First-principles data

CsH2Li [R3m] by mBEEF → energy of formation -0.08 eV per atom
HgSeSn4Te4 [I4mm] by r2SCAN+rVV10 → energy of formation -0.26 eV per atom